DFT results

orthorhombic Pd3Ni2GeSi4 [No. 38] was studied in DFT (r2SCAN), where its density ρ equals 7.189 g/cm^3, its average nearest-neighbour interatomic distance equals 2.447 Å, its length of lattice vector a equals 2.762 Å, its lattice parameter b equals 3.679 Å, its unit-cell edge length c equals 28.26 Å and its mean radius of the first coordination shell around the palladium site equals 2.667 Å.

tetragonal YFe2C2 [No. 139] was studied in DFT (PBEsol), where its density ρ equals 6.807 g/cm^3, its average nearest-neighbour interatomic distance equals 2.097 Å, its length of lattice vector a equals 3.413 Å, its unit-cell edge length c equals 9.406 Å and its mean distance d_avg of the 22 nearest atoms from the Y site equals 3.001 Å.